First-principles data

r2SCAN+U predicts that Rb2NaMn3F12 (P-1) has an effective mass of electrons at an angle of 4° to the crystallographic a axis of 9.6 m₀ and a m$_{e}$* at 19° from b of 27 m₀.
r2SCAN+rVV10 predicts that Sr$_{2}$TeSe (#160) has an effective mass of electrons in the (001) plane of 0.46 m₀ and an electron effective mass along c of 0.90 m₀.
r2SCAN+rVV10 gives C$_{9}$H$_{8}$N$_{3}$O$_{5}$SV (#11) an out-of-plane (⊥ ab) electron effective mass m* of 1.0 m₀, an effective electron mass in the b direction of 3.4 m₀ and an electron effective mass m$_{e}$* along the a direction of 25 m₀.
r2SCAN+U predicts that Y2VO5 (P212121) has an electron effective mass m$_{e}$* along the a direction of 2.2 m₀.
r2SCAN gives barium lead fluoride (Ba$_{2}$PbF$_{8}$) (#8) an electron effective mass at 4° from the c axis of 0.77 m₀, an effective mass of electrons at an angle of 4° to the normal of the (100) plane of 1.2 m₀ and an effective electron mass in the b direction of 2.1 m₀.
r2SCAN predicts that Ca2BiIrO8 (Cmmm) has an effective electron mass in the b direction of 2.3 m₀, an electron effective mass m$_{e}$* along the a direction of 2.6 m₀ and an electron effective mass along c of 4.1 m₀.
r2SCAN+rVV10 gives Cs$_{2}$ReIBr$_{5}$ (#107) an effective mass of electrons in the (001) plane of 1.7 m₀.
r2SCAN predicts that Fr$_{3}$Am(PO$_{4}$)$_{2}$ (#164) has an effective mass of electrons in the (001) plane of 34 m₀.
r2SCAN predicts that potassium niobium molybdenum oxide (KNbMoO$_{6}$) (#143) has an effective mass of electrons in the (001) plane of 3.9 m₀.
r2SCAN+rVV10 gives C11H12Cl2N2OS2 (P-1) an electron effective mass at 7° from [10$\bar{1}$] of 5.2 m₀, a m$_{e}$* at 11° from b of 12 m₀ and an electron effective mass at 16° from [101] of 26 m₀.
r2SCAN+U predicts that BaSrCrAmO$_{6}$ (#15) has an electron effective mass m$_{e}$* along the a direction of 1.6 m₀, an electron effective mass along c of 1.8 m₀ and an effective electron mass in the b direction of 9.8 m₀.
r2SCAN predicts that K$_{2}$CaH$_{3}$F (#71) has an electron effective mass m$_{e}$* along the a direction of 0.47 m₀, an effective electron mass in the b direction of 1.0 m₀ and an electron effective mass along c of 2.9 m₀.
r2SCAN+rVV10 gives thallium calcium tantalum sulfide (Tl$_{3}$Ca$_{2}$TaS$_{6}$) (#12) a m$_{e}$* at 14° from the ab-plane normal of 0.71 m₀, an effective mass of electrons at an angle of 14° to the crystallographic a axis of 1.2 m₀ and an effective electron mass in the b direction of 1.3 m₀.
r2SCAN gives Cs2PdAuO4 (Amm2) an electron effective mass m$_{e}$* along the a direction of 1.4 m₀, an effective electron mass in the b direction of 23 m₀ and an electron effective mass along c of 47 m₀.
r2SCAN+rVV10 gives radium cadmium phosphide (RaCd$_{2}$P$_{2}$) (#164) an effective mass of electrons in the (001) plane of 0.11 m₀ and an electron effective mass along c of 0.13 m₀.
r2SCAN predicts that rubidium cobalt sulfide (RbCo$_{5}$S$_{8}$) (#12) has an electron effective mass at 23° from [101] of 1.1 m₀, an effective electron mass in the b direction of 1.8 m₀ and an electron effective mass at 17° from [10$\bar{1}$] of 22 m₀.
r2SCAN gives Cu2BeSnS4 (I-42m) an effective mass of electrons in the (001) plane of 0.17 m₀ and an electron effective mass along c of 0.39 m₀.
r2SCAN+rVV10 gives C$_{20}$H$_{14}$CdO$_{10}$ (#2) an electron effective mass at 9° from [011] of 4.3 m₀ and an electron effective mass at 6° from [110] of 18 m₀.
r2SCAN+U predicts that magnesium cobalt iron oxide (MgCoFe$_{4}$O$_{8}$) (#160) has an effective mass of electrons in the (001) plane of 1.9 m₀ and an electron effective mass along c of 8.4 m₀.
r2SCAN+U predicts that Li$_{2}$MnP$_{2}$O$_{7}$ (#14) has a m$_{e}$* at 16° from the ab-plane normal of 0.52 m₀, an effective electron mass in the b direction of 0.53 m₀ and an effective mass of electrons at an angle of 16° to the crystallographic a axis of 0.56 m₀.
r2SCAN+rVV10 predicts that TlS$_{3}$Br (#2) has an effective mass of electrons at an angle of 2° to the crystallographic a axis of 1.2 m₀, an electron effective mass at 17° from the c axis of 4.8 m₀ and a m$_{e}$* at 15° from the (010) plane normal of 7.5 m₀.
r2SCAN+rVV10 predicts that Ba$_{3}$InCmS$_{6}$ (#167) has an effective mass of electrons in the (001) plane of 1.1 m₀ and an electron effective mass along c of 0.56 m₀.
r2SCAN gives RbNaGa2H8 (R-3) an effective mass of electrons in the (001) plane of 0.59 m₀ and an electron effective mass along c of 0.95 m₀.
r2SCAN+U+rVV10 predicts that cesium manganese titanium bromide (CsMnTiBr$_{6}$) (#5) has an effective mass of electrons at an angle of 3° to the normal of the (100) plane of 4.7 m₀.